formula & system & theory & remark & isotropic ⁸⁹Y hyperfine coupling a [MHz] & axial ⁸⁹Y hyperfine coupling b (A∥ = a + 2b) [MHz] \\
\hline
cubic Y₂O₃ & Ti_{Y}, charge +2, spin 1/2, on the Y site with 6 O at a mean 2.28 Å, about C1 symmetry, nucleus: Y with 6 O at 2.21 to 2.40 Å, 2.25 Å from the atom with the most spin & HSE06 & the isotropic part lacks core polarization & 8.42 & 0.15 \\